Calculated properties

When CuBiOTe in P4/nmm (-0.75% uniaxial strain parallel to [100]) is calculated with DFT-PBEsol, the lowest zone-centre optic mode frequency (negative when imaginary) is 49.14 cm⁻¹. When calcium disulphide in I4/mcm is calculated with DFT-PBEsol, the lowest zone-centre optic mode frequency (negative when imaginary) is 86.77 cm⁻¹, the mean high-frequency relative permittivity is 6.569 and the isotropically averaged refractive index n(λ → ∞) is 2.563.